Calculated properties

crystal & space group & case & functional & remark & result \\
\hline
(110)-oriented alpha-protactinium surface & - & terminated by Pa over Pa & DFT (r2SCAN) & - & work function φ 3.54 eV \\
VS & Cmcm & (100) surface, ending in S over V & DFT (r2SCAN) & - & Δz of surface S (positive away from the slab center) 0.07 Å \\
norsethite barium magnesium carbonate & R-3c, #167 & V_Ba defect & r2SCAN with HSE06 band edges & further charges may be stable & number of unpaired electrons per defect of charge -1 1; number of unpaired electrons per defect of charge -2 0.00 \\
m-lanthanum niobate & - & N_O defect, 8f (0.24, 0.47, 0.18) & r2SCAN with HSE06 band edges & - & number of unpaired electrons per defect of charge +3 0.00; number of unpaired electrons per defect of charge +2 1; number of unpaired electrons per defect of charge +1 0.00; number of unpaired electrons per defect of charge -1 0.00 \\